AlBN2 (space group R3m), -1.5% uniaxial strain along [0001]
functional: PBEsol
average volume per atom: 8 Å3/atom

ordered Ba$_{0.5}$Ca$_{0.5}$F (space group R$\bar{3}$m)
functional: LDA
average volume per atom: 25 Å3/atom

LaNaS$_4$Sr$_2$ (space group P2/m)
functional: HSE06
average volume per atom: 26 Å3/atom

AsLi$_2$Rb (space group Fm$\bar{3}$m)
functional: AM05
remark: doubtful: the cell is unstable against strain in DFT
c$_{11}$: 67.15 GPa
c$_{12}$: 6.72 GPa
c$_{44}$: -11.05 GPa

Ir$_3$Ru (space group P$\bar{6}$m2)
functional: HSE06
DOS within ~0.2 eV of E$_F$: 0.826 states/eV per atom
⟨v$_F$⟩: 6.203 10⁵ m/s

Pb$_2$SSnTe$_2$ (space group P3m1), pressure: 3 GPa
functional: LDA
average volume per atom: 27 Å3/atom

C$_2$HfN$_2$Zr$_3$ (space group Cmmm)
functional: PET-OMAD-S (machine-learned potential)
ΔE$_f$: -1.5 eV/atom

Ba$_2$Sb$_2$Sr (space group P$\bar{3}$m1)
functional: vdW-DF2
ΔE$_f$: -1.1 eV/atom

Mo$_4$TaW$_3$ (space group Pmmm)
functional: HSE06
DOS within ~0.2 eV of E$_F$: 0.422 states/eV per atom
Hill-averaged shear modulus G$_H$: 149.5 GPa
aggregate Young's modulus Y (VRH): 383.7 GPa
Voigt-Reuss-Hill Poisson ratio ν$_{VRH}$: 0.283
polycrystalline longitudinal sound velocity: 5.812 km s⁻¹
polycrystalline shear wave velocity: 3.196 km s⁻¹

Pd$_5$Pt (space group Cmmm)
functional: SevenNet-l3i5 (machine-learned potential)
ΔE$_f$: 0.0 eV/atom

Ga$_3$In$_3$P$_4$Sb$_2$ (space group P3m1)
functional: r²SCAN
ΔE$_f$: -0.3 eV/atom

BaGa$_3$H$_3$Sn$_3$Sr$_2$ (space group R3)
functional: PBEsol
c$_{13}$: 21.05 GPa
c$_{33}$: 51.90 GPa
c$_{44}$: 33.32 GPa
Voigt-Reuss-Hill Poisson ratio ν$_{VRH}$: 0.195
polycrystalline longitudinal sound velocity: 3.967 km s⁻¹
polycrystalline shear wave velocity: 2.441 km s⁻¹

α-silver aluminum oxide, shear strain of +3% between the [0001] and [11$\bar{2}$0] directions
functional: PBEsol
energy relative to the unstrained structure: 0.629 meV per atom
shear stress: 0.615 GPa

O$_2$S$_3$Sb$_2$Sr$_2$ (space group C2/m)
functional: HSE06
average volume per atom: 22 Å3/atom

Al$_5$As$_3$Se$_3$ (space group Pmm2)
functional: HSE12s+SOC
harmonic mean of the directional hole effective masses: 0.902 mₑ

MgCd2WN4 (space group I-42m)
functional: PBEsol
ΔE$_f$: -0.3 eV/atom

CdN$_2$Pb (space group I$\bar{4}$2d)
functional: PET-MAD-S 1.6 (machine-learned potential)
lowest ω$_{opt}$(Γ) (< 0 if imaginary): 86.06 cm-1

VS$_2$ (vanadium disulfide) (space group R3m), -1.2% [1$\bar{1}$00] uniaxial strain
functional: HSE06+D3(BJ)
average volume per atom: 16 Å3/atom

Cu$_3$Ge (space group P6$_3$/mmc)
functional: PBEsol
ΔE$_f$: 0.0 eV/atom

La2NiCu (space group Amm2), on the lattice of La2PdCu
functional: LDA
DOS within ~0.2 eV of E$_F$: 1.023 states/eV per atom
⟨v$_F$⟩: 2.971 10⁵ m/s

RbSeTl (space group R3m), at the lattice parameters of RbTlS
functional: r2SCAN+D3(BJ)-ATM
remark: without LO-TO splitting
highest optical phonon frequency at Γ: 155 cm-1

NOSb (space group Cc), -0.5% biaxial strain parallel to (001)
functional: BEEF-vdW
average volume per atom: 21 Å3/atom

Ga$_4$HfSb$_4$Ta$_3$ (space group I4mm)
functional: PBEsol
ΔE$_f$: -0.2 eV/atom

Ge$_2$MgSrZn$_2$ (space group P$\bar{3}$m1)
functional: HSE06
compression modulus: 53 GPa

W2PtNi (space group Pmm2)
functional: MS-B86bl
computed band gap E$_g$: 0.0 eV

Al$_2$Li$_3$MgZn$_6$ (space group R3m)
functional: HSE06
ΔE$_f$: -0.1 eV/atom

MgSn$_2$ (space group C2/m)
functional: HISS
computed band gap E$_g$: 0.0 eV

AlPSeZn (space group R3m)
functional: PBEsol
average volume per atom: 21 Å3/atom

Br$_4$GaIn$_2$Na (space group P2/m)
functional: evGW0@PBEsol
computed band gap E$_g$: 2.1 eV

Sr4Bi2O (space group I4mm)
functional: HSE06
computed band gap E$_g$: 1.5 eV

Pt$_2$S$_5$SeZr (space group P3m1)
functional: rVV10
lowest ω$_{opt}$(Γ) (< 0 if imaginary): 28.15 cm-1

Ag$_4$BiSn (space group P4/mmm)
functional: r²SCAN
lowest ω$_{opt}$(Γ) (< 0 if imaginary): 40.34 cm-1